P6₃mc phase of GaN with 1.39% of its nitrogen atoms replaced by silicon (6.1×10²⁰ cm⁻³), periodically repeated neutral dopants, lattice constants fixed at the undoped r2SCAN values, no SOC by r²SCAN (remark: not checked against measurements) => magnetic moment per impurity atom 1 μB, Si magnetic moment 0.18 μB, magnetic moment on the nearest neighbors of Si 0.15 μB
heavily doped Ge (Fd-3m) with N substituting for 1.85% of the host atoms (8.1×10²⁰ cm⁻³), periodically repeated neutral dopants, lattice constants fixed at the undoped r2SCAN values, no SOC, L-point conduction band edge by TASK on r2SCAN geometries (remark: not checked against measurements; one dopant per cell can't show mixed charge states) => host-band free-carrier count per dopant 0.00